First-principles data

Q: What does r²SCAN give for Cu1 Hf6 Pd1 (I4/mmm)?
A: The states at Fermi level with spin-orbit coupling is 0.81 per eV per atom.

Q: What does r²SCAN give for Sr2Ir4GaSn3 (P-4m2)?
A: The states at Fermi level with spin-orbit coupling is 0.45 per eV per atom.

Task: estimate the r²SCAN result for Fe1 Mn1 Ta2 (Fm$\bar{3}$m).
Answer: states at Fermi level with spin-orbit coupling 0.50 per eV per atom and cohesive energy with spin-orbit coupling 5.80 eV/atom

Task: estimate the r²SCAN result for Li2 Pd5 Sn1 (I4/mmm).
Answer: states at Fermi level with spin-orbit coupling 0.32 per eV per atom

Q: What does r²SCAN give for As3 Sc6 Se2 Te1 (C2/m)?
A: The states at Fermi level with spin-orbit coupling is 0.43 per eV per atom.

Task: estimate the r2SCAN+rVV10 result for I5 P1 Sc4 (C2/m).
Answer: states at Fermi level with spin-orbit coupling 0.33 per eV per atom

Q: What does r²SCAN give for Ge1 Os1 Ti1 (Ima2)?
A: The states at Fermi level with spin-orbit coupling is 0.28 per eV per atom.

Task: estimate the r²SCAN result for Sc4Sb2PS (P2/m).
Answer: states at Fermi level with spin-orbit coupling 0.32 per eV per atom